In experiments on AlP (F-43m), the microindentation hardness is 5.5 GPa and the Debye temperature is 687 K (300 K). With GFN1-xTB (tight binding), we obtain for B3 AlP a calculated Vickers hardness (empirical relation) of 5.739 GPa, a polycrystalline longitudinal sound velocity of 7.341 km/s, a transverse wave speed cT in a polycrystalline solid of 4.121 km/s and a θD from elastic constants of 491.0 K. Experimentally, GaSb (F-43m) has a microindentation hardness of 4.48 GPa, a longitudinal speed of sound of 4.3 km/s, a transverse speed of sound of 2.52 km/s and a Debye temperature of 266 K (zincblende, 300 K). With PET-MAD-S 1.6 (machine-learned potential), we obtain for gallium antimonide (GaSb) a calculated Vickers hardness (empirical relation) of 4.338 GPa, a polycrystalline longitudinal sound velocity of 3.976 km/s, a transverse wave speed cT in a polycrystalline solid of 2.286 km/s and a θD from elastic constants of 246.3 K.